Simulation summary

We ran DD-r2SCANH on CsRb2Au3As2 in R-3m and found that its calculated smallest valence-to-conduction band gap at the same k-point is 2.160 eV.
We ran sX-LDA on scheelite-type strontium molybdate(VI) in I41/a and found that its calculated smallest valence-to-conduction band gap at the same k-point is 5.047 eV.
Measurements on ZnS (4H, P63mc) at ambient pressure find a band gap of 3.85 eV. We ran DD-RSH-CAM on 4H-zinc(II) sulfide in P63mc (at 2.5 GPa) and found that its calculated smallest valence-to-conduction band gap at the same k-point is 4.072 eV.
We ran evGW0@PBEsol on AlNbO4 (aluminum orthoniobate) in F-43m (on the lattice of AlVO4) and found that its calculated smallest valence-to-conduction band gap at the same k-point is 7.725 eV.